FeNa2Br4 (Cmmm, #65) (spins up-up-down) was studied in HSEsol, where its calculated VBM–CBM gap equals 3.52 eV.

ordered Cd0.6Zn0.4S (I-4m2, #119) was studied in PET-OMAD-S (machine-learned potential), where its polycrystalline shear modulus in the Voigt-Reuss-Hill approximation equals 22.69 GPa, its Hill-averaged Young's modulus equals 61.06 GPa, its c11 equals 102.3 GPa, its c12 equals 36.39 GPa, its c13 equals 57.28 GPa and its c33 equals 87.21 GPa.

ordered Sn0.25Ge0.75Te (Pmmm, #47) was studied in MACE-MPA-0 (machine-learned potential), where its E_form equals -0.14 eV/atom.

Cr3Si-type V3Ge (+2.25% shear strain between [001] and [110]) was studied in PET-OMat-S (machine-learned potential), where its strain energy equals 1.152 meV/atom and its τ equals 1.208 GPa.

Within LDA, ordered PbSnSe0.5S1.5 (I4/mmm, #139) (remark: doubtful: it includes the strain energy of another functional's geometry) is found to have an E_form of -0.52 eV/atom.

SnSSe (Ima2, #46) (Ima2 order with 57% unlike pairs) was studied in r²SCAN+D3(BJ), where its total energy minus that of the Ima2 configuration in which 71% of pairs are unlike equals -2.341 meV/atom.

Zr4Fe7Ge6 (Im-3m) (+4.5% biaxial strain in the (001) plane, other dimensions held) was studied in r2SCAN, where its density of states within about 0.4 eV of the Fermi energy equals 0.719 states/eV per atom, its spin polarization near the Fermi level equals -45.92 %, its max. atomic spin moment m_s equals 2.975 μ_B, its strain energy equals 47.77 meV/atom and its average in-plane stress (σ_xx + σ_yy)/2 (tensile > 0) equals 10.53 GPa.

Within PBEsol, ordered Ta0.5Nb0.5Mo4 (P4/m, #83) is found to have a density of states within about 0.2 eV of the Fermi energy of 0.507 states/eV per atom.

Al2Cu5ZnCa4 (Amm2, #38) was studied in r²SCAN+D3(BJ) (remark: doubtful: it includes the strain energy of another functional's geometry), where its E_form equals -0.20 eV/atom.

FeB-type MnB (Pnma, #62) (-0.75% biaxial strain in the (010) plane) was studied in PBEsol, where its density of states within about 0.2 eV of the Fermi energy equals 0.645 states/eV per atom, its spin polarization near the Fermi level equals 29.90 %, its max. atomic spin moment m_s equals 1.731 μ_B, its strain energy equals 1.939 meV/atom and its average in-plane stress (σ_xx + σ_yy)/2 (tensile > 0) equals -4.011 GPa.

Ag2SiS3 (P2_1/c, #14) was studied in r2SCAN, where its volume equals 21.4 Å^3/atom.

Within WC, V6C3B (R3, #146) (on the lattice of V6C3N) is found to have a density of states within about 0.2 eV of the Fermi energy of 0.529 states/eV per atom.

Ba2TiSnO6 (P4/mmm) was studied in PBEsol, where its volume equals 13.3 Å^3/atom.

C6H4ClNO2 (P1, #1) (at 6 GPa) was studied in LDA, where its calculated VBM–CBM gap equals 2.53 eV.

Within r2SCAN, InZn2Y2 (P4/mbm, #127) (on the lattice of Y2Au2In) is found to have a mean NN distance of 2.864 Å and an average nearest-neighbor distance at the 9-coordinate Zn site of 2.992 Å.

Within HSE12s, NiPdRu2SiGe3 (Pm, #6) is found to have a calculated VBM–CBM gap of 0.00 eV.